r2SCAN meta-GGA gives interstitial O in amorphous InGaZnO4 (cooled at 270 K/ps) (charge -1, with O bonded to Ga at 1.79 Å, Ga at 1.85 Å, In at 2.28 Å) (remark: a learned potential made the glass) a net atomic charge of that O from Bader analysis of -1.30 e.
r2SCAN meta-GGA predicts that interstitial O in amorphous In-Ga-Zn-O with an In:Ga:Zn atomic ratio of 3:1:1 (charge -1, with O bonded to Ga at 1.86 Å, Zn at 1.95 Å, In at 2.06 Å) (remark: a learned potential made the glass) has a net atomic charge of that O from Bader analysis of -1.20 e.
r2SCAN meta-GGA predicts that interstitial O in amorphous In-Ga-O with an In/Ga atomic ratio of 1/5 (charge -1, with O bonded to Ga at 1.89 Å, In at 2.16 Å) (remark: a learned potential made the glass) has a net atomic charge of that O from Bader analysis of -0.85 e.
r2SCAN meta-GGA predicts that interstitial O in amorphous In-Ga-Zn-O with an In:Ga:Zn atomic ratio of 5:1:3 (q = -1, O bound to Zn (2.02 Å), In (2.24 Å) and In (2.32 Å)) (remark: a learned potential made the glass) has a net atomic charge of that O from Bader analysis of -0.96 e.
r2SCAN meta-GGA gives interstitial O in amorphous In-Ga-Zn oxide (In:Ga:Zn = 2:1:2) (charge -1, with O bonded to Zn at 1.89 Å, Zn at 1.92 Å, Zn at 2.00 Å, In at 2.43 Å) (remark: a learned potential made the glass; a lower form of another sort isn't counted; the holes would rather be in the valence band) a net atomic charge of that O from Bader analysis of -1.15 e.
r2SCAN meta-GGA gives interstitial O in amorphous In-Ga-Zn-O with an In:Ga:Zn atomic ratio of 3:1:2 (charge -1, with O bonded to Ga at 1.84 Å, Zn at 1.95 Å, In at 2.15 Å) (remark: a learned potential made the glass) a net atomic charge of that O from Bader analysis of -1.23 e.
r2SCAN meta-GGA predicts that interstitial O in amorphous In-Ga-O with an In/Ga atomic ratio of 2/1 (q = -1, O bound to Ga (2.00 Å), In (2.12 Å) and In (2.15 Å)) (remark: a learned potential made the glass) has a net atomic charge of that O from Bader analysis of -1.06 e.
r2SCAN meta-GGA predicts that interstitial O in amorphous Ga-Zn oxide (Ga:Zn = 1:2) (charge -1, with O bonded to Ga at 1.95 Å, Zn at 2.02 Å, Zn at 2.22 Å) (remark: a learned potential made the glass) has a net atomic charge of that O from Bader analysis of -0.90 e.
r2SCAN meta-GGA predicts that O interstitial defect in amorphous In2O3 (charge -1, with O bonded to In at 2.19 Å, In at 2.19 Å, In at 2.22 Å, In at 2.23 Å) (remark: a learned potential made the glass) has a net atomic charge of that O from Bader analysis of -1.28 e.
r2SCAN meta-GGA predicts that interstitial O in amorphous In-Ga-Zn oxide (In:Ga:Zn = 4:1:1) (charge -1, with O bonded to Zn at 1.88 Å, In at 2.14 Å, In at 2.32 Å) (remark: a learned potential made the glass) has a net atomic charge of that O from Bader analysis of -1.03 e.
r2SCAN meta-GGA gives interstitial O in amorphous In-Ga-Zn-O with an In:Ga:Zn atomic ratio of 3:2:1 (net defect charge -1, oxygen forming bonds of 2.14 and 2.15 Å to indium and 2.15 Å to gallium) (remark: a learned potential made the glass) a net atomic charge of that O from Bader analysis of -1.00 e.
r2SCAN meta-GGA predicts that interstitial O in amorphous In-Ga oxide (In:Ga = 1:1) (charge -1, with O bonded to Ga at 2.05 Å, In at 2.29 Å, Ga at 2.31 Å) (remark: a learned potential made the glass) has a net atomic charge of that O from Bader analysis of -0.84 e.
r2SCAN meta-GGA gives interstitial O in amorphous In-Ga-Zn-O with an In:Ga:Zn atomic ratio of 2:1:3 (q = -1, d(O–Zn) = 2.04, 2.17, 2.29 Å) (remark: a learned potential made the glass; a lower form of another sort isn't counted) a net atomic charge of that O from Bader analysis of -0.82 e.
r2SCAN meta-GGA predicts that interstitial O in amorphous In-Ga-Zn-O with an In:Ga:Zn atomic ratio of 1:1:4 (q = -1, O bound to Zn (2.01 Å), In (2.11 Å) and In (2.61 Å)) (remark: a learned potential made the glass; a lower form of another sort isn't counted) has a net atomic charge of that O from Bader analysis of -0.89 e.
r2SCAN meta-GGA predicts that interstitial O in amorphous In-Ga-O with an In/Ga atomic ratio of 1/2 (net defect charge -1, oxygen forming bonds of 1.91 and 1.95 Å to gallium and 2.08 Å to indium) (remark: a learned potential made the glass) has a net atomic charge of that O from Bader analysis of -1.28 e.
r2SCAN meta-GGA predicts that interstitial O in amorphous In-Zn oxide (In:Zn = 1:2) (charge -1, with O bonded to Zn at 1.95 Å, In at 2.21 Å, Zn at 2.25 Å, Zn at 2.36 Å) (remark: a learned potential made the glass) has a net atomic charge of that O from Bader analysis of -1.02 e.
r2SCAN meta-GGA predicts that O interstitial defect in amorphous Ga2O3 (q = -1, d(O–Ga) = 1.96, 2.03, 2.11 Å) (remark: a learned potential made the glass) has a net atomic charge of that O from Bader analysis of -1.01 e.
r2SCAN meta-GGA predicts that interstitial O in amorphous In-Ga-Zn oxide (In:Ga:Zn = 2:3:1) (charge -1, with O bonded to Zn at 1.98 Å, In at 2.21 Å, In at 2.33 Å, In at 2.50 Å) (remark: a learned potential made the glass) has a net atomic charge of that O from Bader analysis of -1.00 e.
r2SCAN meta-GGA gives interstitial O in amorphous Ga-Zn-O with an Ga/Zn atomic ratio of 5/1 (charge -1, with O bonded to Ga at 1.79 Å, Ga at 1.84 Å) (remark: a learned potential made the glass) a net atomic charge of that O from Bader analysis of -1.03 e.
r2SCAN meta-GGA gives interstitial O in amorphous In-Zn-O with an In/Zn atomic ratio of 1/3 (q = -1, O bound to Zn (2.07 Å), In (2.10 Å) and In (2.22 Å)) (remark: a learned potential made the glass) a net atomic charge of that O from Bader analysis of -1.06 e.
r2SCAN meta-GGA gives interstitial O in amorphous In-Zn-O with an In/Zn atomic ratio of 1/5 (charge -1, with O bonded to Zn at 1.97 Å, Zn at 2.02 Å, Zn at 2.13 Å, In at 2.21 Å) (remark: a learned potential made the glass) a net atomic charge of that O from Bader analysis of -1.11 e.
r2SCAN meta-GGA gives interstitial O in amorphous In-Ga-Zn-O with an In:Ga:Zn atomic ratio of 10:1:1 (charge -1, with O bonded to Ga at 1.97 Å, In at 2.14 Å, In at 2.20 Å, In at 2.20 Å) (remark: a learned potential made the glass) a net atomic charge of that O from Bader analysis of -1.31 e.
r2SCAN meta-GGA gives interstitial O in amorphous In-Ga-O with an In/Ga atomic ratio of 3/1 (q = -1, O bound to Ga (2.02 Å), In (2.24 Å) and In (2.38 Å)) (remark: a learned potential made the glass) a net atomic charge of that O from Bader analysis of -0.94 e.
r2SCAN meta-GGA predicts that interstitial O in amorphous In-Zn-O with an In/Zn atomic ratio of 5/1 (charge -1, with O bonded to Zn at 1.99 Å, In at 2.17 Å) (remark: a learned potential made the glass) has a net atomic charge of that O from Bader analysis of -0.81 e.